Computed values

Rh5TaZn4 [P4/mmm, No. 123]
functional: DFT-r2SCAN
unscreened Drude plasma energy: 4.12 eV
minimum unscreened ħω_p over polarizations: 3.41 eV
energy of the lowest plasmon mode: 13.23 eV
opaque-surface solar absorptance α_sol: 42 %
light transmittance τv of a 10 nm layer: 25 %
bandwidth of hyperbolic dispersion: 0.00 eV

FeO6Si2 [C2/c, No. 15]
functional: DFT-HSE06
calculated minimum direct energy gap: 2.89 eV

Ir6La12Sn [Im-3, No. 204]
functional: DFT-r2SCAN
5s orbital population per Sn atom (occupied states): 1.5
occupied Sn 5s band center relative to the Fermi level: -6.88 eV
5p orbital population per Sn atom (occupied states): 3.1
occupied Sn 5p band center relative to the Fermi level: -1.43 eV

GaTiV4 [Cmmm, No. 65]
functional: DFT-r2SCAN
reflectance at a wavelength of 450 nm: 55 %
reflectance at a wavelength of 550 nm: 50 %
reflectance at a wavelength of 633 nm: 54 %
reflectance at a wavelength of 650 nm: 56 %

BaCuAg [I-4m2]
functional: DFT-r2SCAN
calculated energy band gap: 0.00 eV

Ruddlesden-Popper CdCl4Rb2
functional: r²SCAN+rVV10
stiffness coefficient c11: 48.9 GPa
stiffness coefficient c12: 9.7 GPa
stiffness coefficient c13: 15.4 GPa
stiffness coefficient c33: 47.5 GPa
stiffness coefficient c44: 5.3 GPa
stiffness coefficient c66: 8.4 GPa

F2OV [P2, No. 3]
functional: r²SCAN+U shifted to the HSE06 gap
optical absorption edge at 1 μm⁻¹ (direct transitions only): 3.80 eV
calculated absorption edge offset above Eg: 0.05 eV
optical absorption edge at 10 μm⁻¹ (direct transitions only): 6.01 eV
absorption coefficient at 589 nm from direct transitions: 0.00 per μm
photovoltaic efficiency limit of a 0.5 μm film from direct optical transitions: 0.3 %

NaSSbSe [R3m, No. 160]
functional: DFT-r2SCAN
r2SCAN gap without SOC: 1.11 eV

Cs2I5LiPu [Cmc2_1, No. 36]
functional: r²SCAN+U
net magnetization: 0.67 μB/atom

CrKO4Sn [Pm, No. 6]
functional: DFT-HSE06
calculated minimum direct energy gap: 4.39 eV
calculated band gap with SOC: 4.23 eV

AsBe2H2Li [P2_1/m, No. 11]
functional: DFT-r2SCAN
4s orbital population per As atom (occupied states): 1.4
occupied As 4s band center relative to the valence band maximum: -9.60 eV
4p orbital population per As atom (occupied states): 3.9
occupied As 4p band center relative to the valence band maximum: -1.60 eV
1s orbital population per H atom (occupied states): 1.0
occupied H 1s band center relative to the valence band maximum: -5.03 eV

C6H2F4 [C2/c]
functional: DFT-HSE06
calculated energy band gap: 4.84 eV

Gd4IrMg [F-43m, No. 216]
functional: DFT-r2SCAN
average Gd Bader charge: 0.79 e
average Mg Bader charge: -0.64 e
average Ir Bader charge: -2.51 e

perovskite IrO3Sr
functional: DFT-r2SCAN
D(EF): 0.40 per eV per atom

CoPtSi4Y2 [Amm2, No. 38]
functional: DFT-r2SCAN
interband ε2 at 3 eV: 12
interband ε2 at 5 eV: 9.4

C6H20CuN4O6 [P-1, No. 2]
functional: r²SCAN+rVV10 shifted to the HSE06 gap
n (λ = 589 nm, E at 20° to a): 1.52
principal refractive index at 589 nm (axis inclined 43° to c): 1.57
refractive index at 589 nm in a direction 34° from the b axis: 1.63

EuGe12Pt4 [Im-3, No. 204]
functional: DFT-r2SCAN
net magnetization: 0.00 μB/atom

Lu2O7Si2 [P2_1/c, No. 14]
functional: r²SCAN shifted to the HSE06 gap
long-wavelength refractive index: 1.74
electronic contribution to the dielectric constant: 3.03
index of refraction at 589 nm: 1.76
birefringence Δn at long wavelengths: 0.043
birefringence at 589 nm: 0.045
Abbe number Vd: 68
lab value: Lu2O7Si2 (C2/m): refractive index 1.74 (Ce-doped)

BaGeO6W [P-31c, No. 163]
functional: DFT-r2SCAN
shear modulus of elasticity: 42.5 GPa
E-modulus: 112 GPa
Poisson's ratio: 0.32
calculated density: 6.21 g/cm³
modulus of hydrostatic compression: 94.9 GPa
universal anisotropy index A^U: 1.8

YAg6O8Cl [Fm-3m]
functional: DFT-r2SCAN
2p orbital population per O atom (occupied states): 4.9
occupied O 2p band center relative to the Fermi level: -3.97 eV

AgCs3O2 [Pnnm, No. 58]
functional: r²SCAN+rVV10
shear modulus of elasticity: 9.8 GPa
E-modulus: 26.1 GPa
Poisson's ratio: 0.32
calculated density: 5.32 g/cm³
modulus of hydrostatic compression: 24.2 GPa
universal anisotropy index A^U: 1.7

F6GaMgRb [Imma, No. 74]
functional: r²SCAN shifted to the HSE06 gap
long-wavelength refractive index: 1.40
electronic contribution to the dielectric constant: 1.95
index of refraction at 589 nm: 1.40
birefringence Δn at long wavelengths: 0.002
birefringence at 589 nm: 0.002
Abbe number Vd: 110

Cr2K2MnS6 [C2/m, No. 12]
functional: DFT-r2SCAN
net magnetization: 0.82 μB/atom

InHfF5 [P21/c]
functional: DFT-r2SCAN
Hf NQCC (absolute value): 1246 MHz
Hf NQR frequency ν_NQR (highest line): 264 MHz